Computed values

compound; space group; system; theory; remark; weakest principal silicon-29 hyperfine coupling [MHz]; median-magnitude eigenvalue of A(²⁹Si) [MHz]; ²⁹Si principal hyperfine coupling constant of largest magnitude [MHz]
3C-SiC; -; vanadium-on-Si substitution, 3C polytype, charge 0, spin 1/2, about D2d symmetry, nucleus: Si with 4 C at 1.88 to 1.89 Å, 3.09 Å from the atom with the most spin, mean of 4 alike; DFT-HSE06; the isotropic part lacks core polarization; 0.25; -0.47; -1.35
zinc-blende Si0.5Ge0.5; No. 216; point defect Ir(Si), an ordered alloy, charge 0, spin 1/2, about C3v symmetry, nucleus: Si with 4 Ge at 2.40 Å, 6.9 Å from the atom with the most spin, mean of 3 alike; DFT-HSE06; the isotropic part lacks core polarization; -2.24; -2.25; -3.61
diamond cubic Si; Fd-3m; Pt on Si's site next to Zn on Si's site, charge -1, spin 1/2, about Cs symmetry, nucleus: Si with 3 Si at 2.33 to 2.35 Å and 1 Zn at 2.35 Å, 3.9 Å from the atom with the most spin; DFT-HSE06; "sensitive to the k-mesh; rough, as it's sensitive to the k-mesh; the isotropic part lacks core polarization"; -47.3; -48.0; -70.9
HfSiO4; No. 141; Si(Hf)–V(Hf) pair, charge -1, spin 1/2, about C1 symmetry, nucleus: Si with 4 O at 1.62 to 1.63 Å, 3.49 Å from the atom with the most spin; DFT-HSE06; the isotropic part lacks core polarization; 0.15; 1.21; 1.26
beta-Si3N4; P63/m; Al on Si's site next to Ti on Si's site, charge 0, spin 1/2, about C1 symmetry, nucleus: Si with 4 N at 1.72 to 1.77 Å, 1.77 Å from the atom with the most spin, the higher in isotropic coupling's size of 2 such; DFT-HSE06; the isotropic part lacks core polarization; 25.0; 25.3; 25.6
low quartz (SiO2); -; Ga(Si)–Mg(Si) pair, charge 0, spin 1/2, about C1 symmetry, nucleus: Si with 4 O at 1.58 to 1.72 Å, 2.42 Å from the atom with the most spin; DFT-HSE06; the isotropic part lacks core polarization; 10.9; 12.4; 13.3
zircon-type ZrSiO4; -; La(Zr)–H(i) pair, charge +2, spin 1, about C1 symmetry, nucleus: Si with 4 O at 1.60 to 1.64 Å, 1.64 Å from the atom with the most spin; DFT-HSE06; "the defect's images may have set the spin's place; the isotropic part lacks core polarization"; 13.9; 14.8; 15.0
alpha-quartz GeO2; No. 152; Al(Ge)–Si(Ge) pair, charge 0, spin 1/2, about C1 symmetry, nucleus: Si with 4 O at 1.60 to 1.63 Å, part of the defect, 3.48 Å from the atom with the most spin; DFT-HSE06; "HSE06, which gave the structure, may spread the hole too far; the isotropic part lacks core polarization"; 0.93; 1.90; 1.98